Within MEAM (force field), FeCo<sub>3</sub> (space group P4/mmm) is found to have an energy per atom referenced to the Pmm2 structure of 43.98 meV per atom.
Within GGA-PBEsol, Pb2ZrTiO6 (space group Pmm2) (started as Pm) is found to have an energy per atom referenced to the Pmm2 structure of 0.00 meV per atom.
ordered Ti<sub>0.5</sub>Hf<sub>0.5</sub> (space group R-3m) was studied in PET-OMAD-S (machine-learned potential), where its energy per atom referenced to the Pmm2 structure equals 88.60 meV per atom.
ordered Ba<sub>0.5</sub>Sr<sub>0.5</sub>ZrO<sub>3</sub> (space group Cmmm) was studied in SevenNet-l3i5 (machine-learned potential), where its energy per atom referenced to the Pmm2 structure equals -3.14 meV per atom.
Within LAK, Ta<sub>2</sub>O<sub>5</sub> (space group Pmmn) (remark: doubtful: it includes the strain energy of another functional's geometry) is found to have an energy per atom referenced to the Pmm2 structure of -31.94 meV per atom.
Within PW91, ordered SnS<sub>0.5</sub>Se<sub>0.5</sub> (space group P4/mmm) (remark: doubtful: it includes the strain energy of another functional's geometry) is found to have an energy per atom referenced to the Pmm2 structure of 3.06 meV per atom.
Pb2SSe (space group R-3m) was studied in AM05, where its energy per atom referenced to the Pmm2 structure equals -10.34 meV per atom.
Within r²SCAN, ordered SrZr<sub>0.5</sub>Ti<sub>0.5</sub>O<sub>3</sub> (space group P4mm) (remark: doubtful: it includes the strain energy of another functional's geometry) is found to have an energy per atom referenced to the Pmm2 structure of 3.79 meV per atom.
wurtzite Si<sub>0.5</sub>Ge<sub>0.5</sub> was studied in GGA-PBEsol, where its energy per atom referenced to the Pmm2 structure equals 11.22 meV per atom.
Within MS2, ordered PbS<sub>0.25</sub>Se<sub>0.75</sub> (space group P4/mmm) (remark: doubtful: it includes the strain energy of another functional's geometry) is found to have an energy per atom referenced to the Pmm2 structure of 0.06 meV per atom.